DFT results

ωB97M-V/SMD//B3LYP-D4 run on the aqueous cleavage of the Ge-O bond of Ge(OH)3-OGe(OH)3 (a cluster model of GeO2) by H3PO4, 1 further explicit water, etchant at 1 mol/L, associative path (remark: this method missed its lab check) finished: ΔE_elec of the adduct intermediate Int3 vs. separated reactants = -46.8 kJ/mol, ΔE_elec of TS4 (Ge–O cleavage) vs. separated reactants = -45.6 kJ/mol, electronic energy of the post-reactive complex measured from the reactants at infinite separation = -67.4 kJ/mol